{"formula": "pristine Cu(111)", "case": "surface Cu atom (bonded to 9 Cu, and to O of the adsorbate; 0.1 Å above the adsorbate-free surface's top heavy atom) beside intact adsorbed H2O2, areal coverage of 1.14 per square nanometer", "xc": "r2SCAN+rVV10", "remark": "at best metastable, as a reacted form is lower", "shortest bond length Cu-Cu [Å]": 2.53, "longest bond length Cu-Cu [Å]": 2.55, "bond length Cu-O (to the adsorbate) [Å]": 2.17}